Q: What does r2SCAN+rVV10//rev-vdW-DF2 give for the reaction Ru(EtCp)(dmpd)* + O* → Ru(CH3C(CH2)CHC(CH2)CH2)(EtCp)* + OH* on Ru(10-15) (dmpd: 2,4-dimethylpentadienyl) (remark: this method puts whole depositions too far uphill)?
A: The ΔE_rxn (species adsorbed separately) is -0.98 eV.